Calculated properties

Sc2PdAuAg2 [Amm2] was studied in DFT-HSE06, where its calculated bandgap energy equals 0.0 eV.

MoNbNi [Ima2] was studied in DFT-HSE06, where its calculated bandgap energy equals 0.0 eV.

Within PBE0, Li2LaAlO4 [I-42m] (+1.6% biaxial strain in the (110) plane) is found to have a calculated bandgap energy of 7.2 eV.

VMnAl2 [F-43m] was studied in rSCAN, where its calculated bandgap energy equals 0.4 eV.

Within HSEsol, ZrRuAl2 [F-43m] is found to have a calculated bandgap energy of 0.6 eV.

V2Pd [P4/nmm] (under an applied pressure of 2 GPa) was studied in SCAN, where its calculated bandgap energy equals 0.0 eV.

Within HSE03, MgMoSe4 [C2/c] (under biaxial strain of -1.5% in the (010) plane) is found to have a calculated bandgap energy of 0.0 eV.

Within DFT-r2SCAN, Ga5Al3N7As [P3m1] is found to have a calculated bandgap energy of 0.0 eV.